## CsKMoSe4 (cesium potassium molybdenum selenide) in P2_1/m, No. 11
r²SCAN+rVV10 results
average QTAIM atomic volume of Cs: 37.5 Å3
average QTAIM atomic volume of K: 21.6 Å3
average QTAIM atomic volume of Mo: 16.3 Å3
average QTAIM atomic volume of Se: 39.2 Å3